Fr3NiFe2O6 (No. 147) by r2SCAN+U -> density 6.74 g/cm³, E_hull (compound itself excluded from the hull) 26 meV/atom
Sc2Co3Ni5 (No. 166) by DFT (r2SCAN) -> density 7.45 g/cm³, E_hull (compound itself excluded from the hull) 193 meV/atom, E_coh per atom 4.66 eV per atom, N(EF) 0.61 per eV per atom